compound, space group, system, functional, remark, result
WSi2, #139, "C11b-type structure, tensile axis [101], uniaxial stress state", r²SCAN, not checked against measurements; approximate; only a few wavevectors were tested, true stress at the onset of the first instability (soft phonon mode) 37.0 GPa; engineering strain at which the crystal first becomes unstable in tension 11.3 %
isolated neutral He–O diatomic system, -, "lowest-energy state found, with respect to the isolated atoms", scalar-relativistic r2SCAN, not checked against measurements, two-body interaction energy at 1.2 Å separation 2.578 eV; two-body interaction energy at 1.3 Å separation 2.209 eV; two-body interaction energy at 1.4 Å separation 1.504 eV; two-body interaction energy at 1.5 Å separation 1.018 eV; two-body interaction energy at 1.6 Å separation 0.684 eV; two-body interaction energy at 1.8 Å separation 0.302 eV
(110)-twinned MnP-type NiSi with Ni replaced by Si at the twin boundary, -, boundary loaded with 1.47 solute atoms per nm², r²SCAN, -, "nearest-neighbor Si-Ni distance (shortest) 2.41 angstrom; minimum Si-Si distance 2.43 angstrom; Bader charge qB of the Si impurity 0.04 e; segregation-induced normal expansion of the grain boundary, relative to the undecorated boundary 0.06 angstrom"
otherwise H-covered Si(001)-2×1, -, "reaction PH2* + H* → PH* + H2(g) (elimination from an adsorbed fragment; the group's H leaves with the other site's H, and its P atom bonds to that site) at neighbouring atoms of two dimers in one row (Ge-PH2 and Ge-H), 2.36 nm² cell", transition-state theory on HSE06-D3(BJ)//r2SCAN+rVV10, not checked against measurements; a spin crossing wasn't calculated, log10[k(400 °C)/s⁻¹] -1.0; log10[k(600 °C)/s⁻¹] 2.7; log10[k(800 °C)/s⁻¹] 5.0; log10[k(1000 °C)/s⁻¹] 6.6
wz-Al0.83Sc0.17N with a cation-site Gd concentration of 4.17%, -, "zero stress, single Al38Sc8Gd2N48 SQS, homogeneous polarization switching via the nonpolar h-BN-like phase", GGA-PBEsol, -, "spontaneous polarisation along c, taken as half the switched charge 119.6 μC/cm2"
Si(111) terminated with 1 ML H (one per top Si atom) and loaded with 3.5 HF/nm², -, "reaction HF(g) → HF(surface, split or whole), A = 1.15 nm² per surface cell", r2SCAN+rVV10, "this method missed its lab check on metals; a rebuilt layer, which a real surface needn't reach", mean reaction energy between zero coverage and this coverage -1.12 eV; average reaction energy from 2.6 per nm² to this coverage -1.06 eV
gas-phase reaction Al(CH3CH(CH3)O)(N(CH3)2)2 → AlH(N(CH3)2)2 + CH3C(CH3)O, -, -, transition-state theory on CCSD(T)//PBE0-D3(BJ) with Lindemann falloff, the same calculation in ωB97M-V missed its lab check on main-group rates; the saddle lies below the separated products, "log10(k_uni/s⁻¹) at 300 °C, 100 Pa N2 buffer gas -1.6"
bare α-Al2O3(0001), -, "ordered monolayer of the phosphonic acid C8H19O3P (R-PO(OH)2 → RPO3H* + H*, R = octyl, H* on a surface anion), 3.41 molecules per nm², 2 per cell", optB88-vdW on rev-vdW-DF2 geometries, "this kind of calculation missed its lab check; such changes were mostly too negative; protons moved, so the layer isn't quite the equation's product; includes a rearrangement of the surface", Φ_coated − Φ_uncoated (step in E_vac at zero band bending) 0.31 eV
"bare WC(0001), ending in W", -, "reaction Ru(EtCp)2 → C14H17Ru* + H* (by C-H scission; Ru(EtCp)2 = bis(ethylcyclopentadienyl)ruthenium) at a full inhibitor layer of aniline (bound by aniline → C6H6N* + ½ H2; 3.4 per nm²), less one molecule per cell,, slab cell with a surface area of 0.88 nm²", rev-vdW-DF2//r2SCAN+rVV10, not checked against measurements, "energy of the transition state with respect to the separated reactants -0.55 eV; ETS(inhibited) − ETS(uninhibited), each at its best site 1.93 eV; adsorbed-product state energy with respect to the isolated reactants -1.51 eV"
a-In-Ga-O (In:Ga = 1:1) containing an H_i defect, -, "charge state -1, H forms a hydroxyl on an O with two In neighbours (2.11, 2.12 Å), nearest other O 1.61 Å from H", r²SCAN, a learned potential made the glass; this method's wavenumbers just missed their lab check, harmonic O–H bond-stretching wavenumber 3177 1/cm; r(O–H) 0.989 angstrom; net Bader charge of H 0.61 e
rutile GeO2, P42/mnm, C on O's site, r2SCAN with HSE06 band edges, -, "0–0 transition energy for hole capture starting from charge state -1 2.16 eV; relaxation energy E_rel (hole capture, initial charge -1) 0.81 eV; average phonon energy ⟨ħω⟩ for hole trapping at a defect of charge -1 71 meV; Huang–Rhys factor S (lower bound, hole capture, q = -1) 11.4; classical barrier height Eb for nonradiative h⁺ capture at q = -1 0.57 eV; PL FWHM (300 K, hole capture, initial charge -1) 0.60 eV"
CH3C(O)CC(CH2)O + O → CH3C(O)CC(CH)O + OH reaction with all species adsorbed on Mo(110), -, -, harmonic transition-state theory on rev-vdW-DF2, this method missed its lab check on barriers, "log10 of the forward rate coefficient in s⁻¹ per surface site at 200 °C, for unit coverages of the reactants -2.8; log10 of the forward rate coefficient in s⁻¹ per surface site at 300 °C, for unit coverages of the reactants -0.1; log10 of the forward rate coefficient in s⁻¹ per surface site at 400 °C, for unit coverages of the reactants 1.8; log10 of the reverse rate constant in s⁻¹ at 300 °C, per site at unit coverages 7.7"
amorphous InGaZnO4 bearing 6.9 OH groups per square nanometer, -, "C atom (bonded to 2 H, C and S) of intact adsorbed EtSH, coverage = 0.86/nm2", HSE06 ΔSCF on r2SCAN+rVV10 geometries, "its lab check passed, but had no case like this; one small patch, and a learned potential made the glass; the surface is metastable, as it has a lower form", C 1s XPS peak position on a binding-energy scale zeroed at the adsorbate-free surface's vacuum level and calibrated with one measured line 290.88 eV
W2C, #162, diffusion of interstitial ruthenium, RPBE on r2SCAN geometries, not checked against measurements, activation energy for migration within the (001) plane 0.75 eV; 3D migration barrier 1.66 eV; E_sol of Ru at the highest saddle point (μ_Ru = E_bulk) 5.74 eV
monoclinic ZrO2, -, "fluorine interstitial, spin magnetic moments of 1 and 0 μB in charge states 0 and -1, respectively, metastable in charge state -1", r²SCAN, this method missed its lab check, (0/−) acceptor level above the valence band 1.00 eV; (0/−) acceptor level below the conduction band 3.15 eV
densified SiO2 glass, -, "one H2O molecule, most stable location in one simulation box, center-to-nearest-atom distance in undisturbed glass: 1.6 Å, shortest contact: H···O 1.64 Å", rev-vdW-DF2 on r2SCAN+rVV10 geometries, not checked against measurements; the glass is a bond-switching model, "solution energy E_sol (gas-phase reference, negative = bound) -0.55 eV"
surface reaction CCHCHCCCO_ads → CCHCHCC_ads + CO_ads over Rh(211), -, -, optB88-vdW//rev-vdW-DF2, not checked against measurements, ΔE of reaction with adsorbates at infinite separation -1.22 eV
SiC, #186, "As substituting for Si at the (0001) triple Shockley-type stacking fault, (5,3) in Zhdanov notation,, 4H polytype, Zhdanov notation read towards the Si face, charge state +1", r2SCAN (VASP), -, "Q_Bader(As), site nearest the fault plane 1.3 e; minimum As–C separation for the site nearest the fault plane 1.927 angstrom; As off-site displacement (site nearest the fault plane) 0.00 angstrom; Q_Bader(As), far from the fault 1.3 e; distance from As to its nearest C neighbor in the bulk-like region far from the fault 1.923 angstrom; off-site shift Δr(As) at a site remote from the fault 0.01 angstrom"
Si-terminated CoSi2(111) slab with one Al atom substituted for Si in its uppermost atomic plane, -, -, rev-vdW-DF2, this method missed its lab check on pure metals; the thin clean slab is slightly more stable with its upper planes slid, substitution energy of Al for Si relative to bulk Al and bulk Si 0.21 eV; energy of segregation from the corresponding site 6.1 Å deep to this site (negative if favorable) 0.12 eV
vacant O site near the junction of Si4O5N2 with the (001) surface of Si, -, "layer: amorphous Si4O5N2, distance from interface 2: 3.4 Å, bonded atoms: 2 Si", HSE06, one site in one model, "total spin magnetisation in charge state +1 1 μB; minimum Si–Si distance across the vacancy (q = +1) 4.43 angstrom; max. Hirshfeld spin per atom (Si, q = +1) 0.64 μB"
β-Si3N4, P63/m, "Rh on Si's site, net spin 1 μB at charge 0 and 2 μB at charge -1", DD-r2SCAN, such values missed their lab check, "Franck–Condon shift dFC in charge state 0, from the geometry of charge state -1 0.73 eV; dimensionless Huang–Rhys coupling constant S for the defect relaxing in charge state 0 from its charge -1 geometry 13; energy of the effective phonon mode at charge 0, 1D configuration coordinate for the 0/-1 transition 45 meV; Franck–Condon shift dFC in charge state -1, from the geometry of charge state 0 0.77 eV; dimensionless Huang–Rhys coupling constant S for the defect relaxing in charge state -1 from its charge 0 geometry 14; energy of the effective phonon mode at charge -1, 1D configuration coordinate for the 0/-1 transition 45 meV"
MoO(OH)Br2(ads) → MoO2Br2(ads) + H(ads) on Si-terminated Mo3Si(110), -, -, r2SCAN+rVV10//rev-vdW-DF2, this method puts whole depositions too far uphill, ΔE of reaction with adsorbates at infinite separation -0.04 eV
3C-SiC (F-43m) with Bi on 3.12% of the C sites (1.5×10²¹ cm⁻³), -, "periodic array of neutral dopants, at the undoped r2SCAN lattice, no spin-orbit coupling", LAK on r2SCAN geometries, "the same calculation in HSE06 missed its lab check; the mass is rough, as the band is strongly mixed", electron effective mass from the plasma frequency 0.361 mₑ; intraband plasma frequency 2.40 eV
gaseous Pt(CO)3(PH3)⁺, -, "doublet, cation of: tricarbonyl(phosphine)platinum", ωB97X-D3(BJ), -, maximum C-Pt-P angle 148 degrees
entrance-channel complex of the gas-phase MoO2Br2 + Zn(C2H5)2 → MoO2(C2H5)Br + Zn(C2H5)Br exchange reaction, -, calculated as a singlet, ωB97X-D3(BJ), -, "entropy with respect to the infinitely separated reactants (298 K, 1 bar) -171.9 J/(mol K); Hirshfeld group charge Q of the atoms originating from the first reactant 0.08 e"
the Σ9 (114)[1-10] symmetric tilt grain boundary in bcc W, -, "pulled along its normal at 0 K with the lateral lattice held, 34-site bicrystal 4.5 Å across at its narrowest with boundaries 13 Å apart, 450 eV cutoff, strain counted from the clean bicrystal's length, tension positive", RPBE, -, normal component of stress at 0% extension -0.3 GPa; normal component of stress at 3% extension 10.6 GPa; normal component of stress at 6% extension 19.4 GPa; normal component of stress at 9% extension 26.2 GPa; normal component of stress at 12% extension 30.5 GPa; normal component of stress at 13.5% extension 31.2 GPa
the gas-phase ligand exchange NiCl2 + Si2H6 → NiHCl + SiH3SiH2Cl, -, -, r2SCAN-D4//ωB97X-D3(BJ), not checked against measurements; the saddle lies below the separated products, "enthalpy of activation at 298 K (triplet pathway, from separated reactants) 19.3 kJ/mol"
Hf in place of one Ir atom in the top plane of the stepped Ir(211) surface, -, -, BEEF-vdW on rescaled rev-vdW-DF2 geometries, the same calculation in rev-vdW-DF2 missed its lab check on pure metals, substitution energy of Hf for Ir relative to bulk Hf and bulk Ir -2.67 eV; energy of segregation from the corresponding site 4.6 Å deep to this site (negative if favorable) -0.44 eV
gas-phase dissociative electron attachment e⁻ + MoO2Cl(NEt2) → MoO2(NEt2)⁻ + Cl, -, -, B2GP-PLYP-D3(BJ)//ωB97X-D3(BJ), not checked against measurements, thermochemical threshold Eth(0 K) 3.09 eV
a-In-Ga-O (cation ratio In:Ga = 2:1), -, "O atom (bonded to 2 In and 2 Ga; 3.62 Å from the defect) at interstitial H (charge -1; as a hydroxyl; nearest metals In at 2.4 Å, In at 2.6 Å, In at 2.7 Å, In at 2.8 Å and Ga at 3.1 Å)", HSE06 on r2SCAN geometries, "such values missed their lab check; a learned potential made the glass; metals trap two of the electrons, and in HSE06 such forms are almost never as stable as charge +1", ¹⁷O QCC (C_Q) -2.29 MHz
Ag_6/θ-TaN(0001) with 1 ML NH occupying the next N sites, -, without surface reaction, r2SCAN+rVV10, "this method missed its lab check; a larger cell may hold a lower, longer shape; the program warned about an electronic state; the slab's magnetism may be an artefact; an idealized termination", energy of the heaped or upright form less the flat-lying form -0.05 eV
AlN, P63mc, "cleavage through a sheet of P on N sites in the (10-10) plane, wurtzite structure, 1.62 P per nm² or 1 per 4 primitive cells of the plane, neutral cell, cut between atomic planes 1.79 Å apart, with Al and N outermost on both sides", PBEsol on rescaled r2SCAN geometries, not checked against measurements; may depend on the slab's thickness, "change in relaxed work of separation per P atom (bulk-to-surface segregation energy, negative if embrittling) -2.85 eV; change in relaxed work of separation ΔW_sep/W_sep,0 relative to the pure crystal -15.7 %; relaxed cleavage energy (sum over both faces) 3.96 J/m²"